Calculated properties

S6 Se2 Sn3 V1 (No. 8), neutral Sn vacancy (Vac_Sn) (next to 4 S and 2 Se), 24-atom cell, from the pure elements by PBEsol => defect formation energy 2.8 eV
Au2 Ir1 Zn5 (No. 12), neutral Zn on the Au site (ZnAu), 32-atom cell, from the pure elements by vdW-DF2 (remark: doubtful: it includes the strain energy of another functional's geometry) => defect formation energy -0.3 eV
Ni5 Pd4 (No. 139), neutral Pd vacancy (VPd), 27-atom cell, Ni-rich by PET-OMat-S (machine-learned potential) => defect formation energy 1.6 eV
Ag3 Na1 S2 (No. 227), neutral Ag on the Na site (AgNa), 24-atom cell, from the pure elements by r2SCAN+D3(BJ) (remark: doubtful: it includes the strain energy of another functional's geometry) => defect formation energy 2.4 eV
Cd7 Se1 Te7 Zn1 (No. 160), neutral Te on the Cd site (TeCd) (site 3 of 7), 48-atom cell, from the pure elements by rev-vdW-DF2 (remark: doubtful: it includes the strain energy of another functional's geometry) => defect formation energy 2.2 eV
MgAuF5 (P-1), neutral Au-on-Mg antisite, 28-atom cell, from the pure elements by optPBE-vdW (remark: doubtful: it includes the strain energy of another functional's geometry) => defect formation energy 9.1 eV
HfZrS2Se2 (P21/m), neutral Zr-on-Hf antisite, 24-atom cell, from the pure elements by LAK (remark: doubtful: it includes the strain energy of another functional's geometry) => defect formation energy 0.1 eV
SrHfO3 (R-3), neutral Li interstitial, 30-atom cell, from the pure elements by WC (remark: doubtful: it includes the strain energy of another functional's geometry) => defect formation energy 0.9 eV